## amorphous Ga2O3, Ga atom (bonded to 5 O; 2.55 Å from the defect) at interstitial H (charge -1; as a hydroxyl; nearest metals Ga at 2.4 Å, Ga at 2.6 Å, Ga at 2.7 Å, Ga at 2.8 Å and Ga at 2.9 Å)
LAK on r2SCAN geometries results
remark: such values missed their lab check; a learned potential made the glass; metals trap two of the electrons, and in HSE06 such forms are almost never as stable as charge +1; includes a lasting rearrangement of the glass
⁷¹Ga C_Q: 5.9 MHz

## amorphous 3:1:2 indium-gallium-zinc oxide, Ga atom (bonded to 4 O; 3.25 Å from the defect) at an O vacancy (charge 0; the missing O was bonded to 2 In and 2 Zn; nearest metals Zn at 1.7 Å, In at 2.0 Å, Zn at 2.3 Å, In at 2.5 Å and In at 3.2 Å)
LAK on r2SCAN geometries results
remark: such values missed their lab check; a learned potential made the glass; it may ionize in a larger cell
⁷¹Ga C_Q: 18.4 MHz

## low-density a-InGaZnO4 (ρ = 5.53 g/cm³), Ga atom (bonded to 4 O; to 5 O without the defect; 2.44 Å from the defect) at interstitial H (charge -1; as a hydroxyl; nearest metals Ga at 2.3 Å, Ga at 2.4 Å, Ga at 3.0 Å, Ga at 3.0 Å and Ga at 3.1 Å)
DFT (r2SCAN) results
remark: such values missed their lab check; a learned potential made the glass; metals trap two of the electrons, and in HSE06 such forms are almost never as stable as charge +1; includes a lasting rearrangement of the glass; the sign means little, as η is near 1
⁷¹Ga C_Q: 24.7 MHz
quadrupolar asymmetry parameter ηQ: 0.90

## amorphous 1:3:2 indium-gallium-zinc oxide, Ga atom (bonded to 4 O at 1.82 to 1.86 Å) (the highest in coupling of 3 such), quenched, defect-free, sample ID 7
LAK on r2SCAN geometries results
remark: such values missed their lab check; a learned potential made the glass
⁷¹Ga C_Q: 11.1 MHz

## amorphous 3:2:1 indium-gallium-zinc oxide, Ga atom (bonded to 4 O; to 5 O without the defect; 2.38 Å from the defect) at an O vacancy holding one H (charge +1; as H on metal; the missing O was bonded to 2 In and 2 Ga; nearest metals Ga at 2.1 Å, In at 2.2 Å, In at 2.2 Å, Ga at 2.4 Å and In at 3.5 Å)
HSE06 on r2SCAN geometries results
remark: such values missed their lab check; a learned potential made the glass
⁷¹Ga C_Q: 27.9 MHz

## amorphous Ga-Zn mixed oxide with a molar Ga-to-Zn ratio of 1:2, Ga atom (bonded to 4 O; 3.45 Å from the defect) at interstitial H (charge -1; as H on metal; nearest metals Ga at 1.6 Å, Zn at 1.8 Å, Zn at 2.8 Å, Ga at 2.9 Å and Ga at 2.9 Å)
DFT (r2SCAN) results
remark: such values missed their lab check; a learned potential made the glass; usually not the lowest form at this charge; the sign means little, as η is near 1
⁷¹Ga C_Q: 6.8 MHz
quadrupolar asymmetry parameter ηQ: 0.91

## amorphous In-Ga-Zn oxide (In:Ga:Zn = 2:1:3), Ga atom (bonded to 4 O at 1.84 to 1.90 Å), defect-free, quenched sample 2
r2SCAN with semicore states results
remark: such values missed their lab check; a learned potential made the glass
⁷¹Ga C_Q: -8.9 MHz

## amorphous In-Ga-Zn oxide (In:Ga:Zn = 4:2:3), Ga atom (bonded to 4 O; 2.31 Å from the defect) at interstitial H (charge -1; as a hydroxyl; nearest metals Ga at 2.3 Å, Zn at 2.5 Å, Zn at 2.5 Å, Zn at 2.5 Å and Ga at 2.6 Å)
DFT (r2SCAN) results
remark: such values missed their lab check; a learned potential made the glass; it may ionize in a larger cell; metals trap two of the electrons, and in HSE06 such forms are almost never as stable as charge +1
⁷¹Ga C_Q: 21.8 MHz
quadrupolar asymmetry parameter ηQ: 0.16

## amorphous In-Ga-Zn oxide (In:Ga:Zn = 2:3:1), Ga atom (with a share of the trapped electrons; neighbours O at 1.83, 1.88 and 1.94 Å; nearest metal Ga at 2.48 Å; 1.69 Å from the defect) at an O vacancy (charge 0; the missing O was bonded to 1 In and 2 Ga; nearest metals Ga at 1.4 Å, Ga at 1.7 Å, In at 2.3 Å, Ga at 3.5 Å and Zn at 3.6 Å)
LAK on r2SCAN geometries results
remark: such values missed their lab check; a learned potential made the glass
⁷¹Ga C_Q: -21.8 MHz
quadrupolar asymmetry parameter ηQ: 0.48

## amorphous 3:1:1 indium-gallium-zinc oxide, Ga atom (bonded to 4 O; 2.72 Å from the defect) at an O vacancy (charge +2; the missing O was bonded to 2 In, 1 Ga and 1 Zn; nearest metals Zn at 2.1 Å, In at 2.5 Å, In at 2.5 Å, Ga at 2.7 Å and In at 3.5 Å)
HSE06 on r2SCAN geometries results
remark: such values missed their lab check; a learned potential made the glass; includes a lasting rearrangement of the glass
⁷¹Ga C_Q: 22.9 MHz

## amorphous 1:2:1 indium-gallium-zinc oxide, Ga atom (bonded to 4 O; to 5 O without the defect; 2.45 Å from the defect) at an O vacancy holding two H (charge +2; as one H on metal and a hydroxyl; the missing O was bonded to 1 Ga and 3 Zn; nearest metals Zn at 1.8 Å, Zn at 1.9 Å, Zn at 2.1 Å, Ga at 2.4 Å and In at 3.4 Å)
LAK on r2SCAN geometries results
remark: such values missed their lab check; a learned potential made the glass
⁷¹Ga C_Q: 13.9 MHz

## amorphous 2:2:1 indium-gallium-zinc oxide, Ga atom (bonded to 4 O at 1.84 to 1.86 Å), quenched, defect-free, sample ID 5
HSE06 on r2SCAN geometries results
remark: such values missed their lab check; a learned potential made the glass
⁷¹Ga C_Q: -7.2 MHz

## amorphous In-Ga mixed oxide with a molar In-to-Ga ratio of 1:2, Ga atom (bonded to 5 O at 1.82 to 2.29 Å), quenched, defect-free, sample ID 1
HSE06 on r2SCAN geometries results
remark: such values missed their lab check; a learned potential made the glass
⁷¹Ga C_Q: 14.8 MHz

## amorphous 1:4:1 indium-gallium-zinc oxide, Ga atom (bonded to 5 O; to 4 O without the defect; 2.88 Å from the defect) at interstitial H (charge -1; as H on metal; nearest metals Ga at 1.6 Å, Ga at 2.9 Å, Ga at 3.1 Å, In at 3.2 Å and In at 3.2 Å)
LAK on r2SCAN geometries results
remark: such values missed their lab check; a learned potential made the glass; usually not the lowest form at this charge; includes a lasting rearrangement of the glass
⁷¹Ga C_Q: -20.5 MHz

## amorphous Ga-Zn mixed oxide with a molar Ga-to-Zn ratio of 1:1, Ga atom (bonded to 4 O at 1.84 to 1.92 Å), quenched, defect-free, sample ID 2
LAK on r2SCAN geometries results
remark: such values missed their lab check; a learned potential made the glass
⁷¹Ga C_Q: 19.3 MHz

## amorphous Ga-Zn mixed oxide with a molar Ga-to-Zn ratio of 2:1, Ga atom (bonded to 4 O; to 5 O without the defect; 3.67 Å from the defect) at interstitial H (charge +1; as a hydroxyl; nearest metals Ga at 2.4 Å, Ga at 2.5 Å, Zn at 2.8 Å, Zn at 2.9 Å and Zn at 3.3 Å)
DFT (r2SCAN) results
remark: such values missed their lab check; a learned potential made the glass; includes a lasting rearrangement of the glass
⁷¹Ga C_Q: 14.4 MHz
quadrupolar asymmetry parameter ηQ: 0.75

## amorphous Ga-Zn mixed oxide with a molar Ga-to-Zn ratio of 5:1, Ga atom (with a share of the trapped electrons; neighbours O at 1.85 and 1.92 Å; H at 1.63 Å; nearest metal Ga at 2.48 Å; 1.35 Å from the defect) at an O vacancy holding one H (charge -1; as H on metal; the missing O was bonded to 3 Ga; nearest metals Ga at 1.3 Å, Ga at 2.0 Å, Ga at 2.4 Å, Ga at 3.0 Å and Ga at 3.5 Å)
LAK on r2SCAN geometries results
remark: such values missed their lab check; a learned potential made the glass; metals trap two of the electrons, and in HSE06 such forms are almost never as stable as charge +1; the sign means little, as η is near 1
⁷¹Ga C_Q: 17.6 MHz
quadrupolar asymmetry parameter ηQ: 0.94

## amorphous In-Ga-Zn oxide (In:Ga:Zn = 2:1:1), Ga atom (bonded to 4 O; 3.46 Å from the defect) at an O vacancy (charge +2; the missing O was bonded to 2 In and 1 Zn; nearest metals In at 2.2 Å, Zn at 2.4 Å, In at 2.4 Å, In at 3.1 Å and Zn at 3.2 Å)
HSE06 on r2SCAN geometries results
remark: such values missed their lab check; a learned potential made the glass
⁷¹Ga C_Q: 27.3 MHz

## amorphous 1:1:2 indium-gallium-zinc oxide, Ga atom (bonded to 5 O; 3.99 Å from the defect) at an O vacancy (charge 0; the missing O was bonded to 1 Ga and 2 Zn; nearest metals Ga at 1.5 Å, Zn at 1.6 Å, Zn at 2.0 Å, Zn at 3.5 Å and Zn at 3.6 Å)
DFT (r2SCAN) results
remark: such values missed their lab check; a learned potential made the glass
⁷¹Ga C_Q: -21.2 MHz
quadrupolar asymmetry parameter ηQ: 0.63

## amorphous 1:1:4 indium-gallium-zinc oxide, Ga atom (bonded to 4 O; 3.11 Å from the defect) at interstitial H (charge -1; as H on metal; nearest metals Ga at 1.5 Å, Ga at 2.3 Å, Zn at 2.5 Å, Zn at 3.0 Å and Ga at 3.1 Å)
LAK on r2SCAN geometries results
remark: such values missed their lab check; a learned potential made the glass; usually not the lowest form at this charge; the sign means little, as η is near 1
⁷¹Ga C_Q: -6.8 MHz

## amorphous 4:1:1 indium-gallium-zinc oxide, Ga atom (bonded to 4 O at 1.83 to 1.86 Å), quenched, defect-free, sample ID 3
DFT (r2SCAN) results
remark: such values missed their lab check; a learned potential made the glass
⁷¹Ga C_Q: -16.6 MHz
quadrupolar asymmetry parameter ηQ: 0.58

## amorphous 2:1:2 indium-gallium-zinc oxide, Ga atom (bonded to 4 O; 2.83 Å from the defect) at an O vacancy (charge +2; the missing O was bonded to 2 Ga and 1 Zn; nearest metals Zn at 2.1 Å, Ga at 2.3 Å, Ga at 2.8 Å, Zn at 3.1 Å and In at 3.1 Å)
LAK on r2SCAN geometries results
remark: such values missed their lab check; a learned potential made the glass
⁷¹Ga C_Q: 28.3 MHz

## amorphous 1:3:6 indium-gallium-zinc oxide, Ga atom (bonded to 4 O; 3.71 Å from the defect) at an O vacancy holding one H (charge +1; as H on metal; the missing O was bonded to 1 Ga and 3 Zn; nearest metals Ga at 1.7 Å, Zn at 2.1 Å, Zn at 2.4 Å, Zn at 2.8 Å and Zn at 3.3 Å)
HSE06 on r2SCAN geometries results
remark: such values missed their lab check; a learned potential made the glass
⁷¹Ga C_Q: 10.6 MHz